LDA run on Ca-alloyed BaZrO3 perovskite with 1 Ca on the Ba sublattice per 8 formula units, stress-free (remark: not checked against measurements) finished: total energy relative to the perovskite end members (0.875 BaZrO3 + 0.125 CaZrO3) = 94.0 meV per formula unit